Within DD-r2SCAN, Tc on the Hf site in m-HfO2 (net magnetization 0 μB (q = -3), 1 μB (q = -4), metastable geometry for q = -3) (remark: one charge is never the lowest (negative U); a lower electronic state was found) is found to have a configuration coordinate displacement ΔQ for the -3/-4 transition of 3.13 amu^½ Å and a largest single-atom relaxation between charge states -3 and -4 of 0.18 angstrom.
The O_C–V_Si complex in 4H-SiC (hk configuration, C(h) and Si(k) sites, total magnetic moment 2 μ_B for q = 0 and 1 μ_B for q = -1) was studied in HISS, where its configuration coordinate displacement ΔQ for the 0/-1 transition equals 0.77 amu^½ Å and its largest single-atom relaxation between charge states 0 and -1 equals 0.07 angstrom.
Within r2SCAN, a Si_N center in beta-Si3N4 (space group P63/m, #176) (at the N site with 3 Si neighbors (average distance 1.73 Å), spin moment 1 μB in the +2 charge state and 0 μB in the +1 charge state) (remark: one charge would lose its carrier to a band) is found to have a configuration coordinate displacement ΔQ for the +2/+1 transition of 1.06 amu^½ Å and a largest single-atom relaxation between charge states +2 and +1 of 0.09 angstrom.